Calculated properties

formula & symmetry & system & method & remark & CBM depth below vacuum [eV] \\
\hline
Ge$_2$SeTe & Pmc2$_1$, No. 26 & two-dimensional (2D) nanosheet, 2 ML & rev-vdW-DF2 & doubtful: the cells may differ in a second way, such as a distortion that only some of them made, so their differences needn't come from the stated change & 3.9 \\
Ag3PS4 & Pmn21 & (100) surface, 7.5 Å film & LAK & - & 3.3 \\